Computed values

| Compound | System | Functional | Remark | ¹¹⁵In quadrupolar coupling constant C_Q [MHz] |
|---|---|---|---|---|
| a-InGaZnO4 (cooling rate 270 K/ps) | In atom (bonded to 5 O; 3.31 Å from the defect) at an O vacancy (charge +2; the missing O was bonded to 1 In, 1 Ga and 1 Zn; nearest metals Zn at 2.0 Å, In at 2.3 Å, Ga at 2.5 Å, Zn at 3.1 Å and In at 3.3 Å) | HSE06 on r2SCAN geometries | such values missed their lab check, which had only other elements; a learned potential made the glass; the sign means little, as η is near 1 | -162 |